Simulation summary

GaAl2As2P in P3m1 by HSE06@PBE -> calculated E_g (direct) 2.197 eV
Ge2SbGaTe5 in P3m1, #156, mercury dopant on an antimony site, 1 out of 4 by PET-MAD-S 1.6 (machine-learned potential) (remark: doubtful: it includes the strain energy of another functional's geometry) -> ΔE_sub 0.30 eV
WSeTe in R3m, sheet, 3 layers by DFT (LDA) (remark: doubtful) -> valence band maximum below the vacuum level 3.77 eV
quartz (SiO2) in P3_221, #154, (0001) face, 10.9 Å thick film by DFT-PBE (remark: doubtful: it includes the strain energy of another functional's geometry) -> surface energy 2.22 J/m² [experimental value: SiO2 (quartz, P3121): mean surface energy 0.78 J/m² (powder)]
ZrB2, (11-20) thin film, roughly 8 Å in thickness, outermost Zr sites occupied by Ti by DFT-PBEsol -> mean nearest-neighbour distance 1.975 angstrom, thickness between the outermost atoms 6.078 angstrom, nearest-neighbor distance between a substituted site and the rest of the film 2.408 angstrom
AlIn5N6 in P31m, #157 by DFT-PBE -> calculated VBM–CBM gap 0.20 eV
NiCuAl2(110) slab in P4/mmm, #123, 4.1 Å thick film by DFT-PBE -> workfunction 4.69 eV
hexagonal WSi2(0001) slab, 4.4 Å thick film by DFT-PBEsol -> surface energy 2.34 J/m²